Si(111), with one H on each top Si atom, then modified (H replaced by Br: 7.8 per nm²), recoil ejection of Br from the surface, kick along the outward normal to the Br atom, which has 1 Br-Si bond to the surface and is outermost, 1.15 nm² cell at 0 K, one trajectory after a recoil of 4.803 eV by r2SCAN molecular dynamics -> sphere-integrated magnetic moment on the Br after 16.26 fs 0.00 μB, sphere-integrated magnetic moment on the Br after 35.26 fs 0.00 μB, sphere-integrated magnetic moment on the Br after 54.24 fs 0.00 μB, sphere-integrated magnetic moment on the Br after 82.06 fs 0.29 μB, sphere-integrated magnetic moment on the Br after 117.83 fs 0.47 μB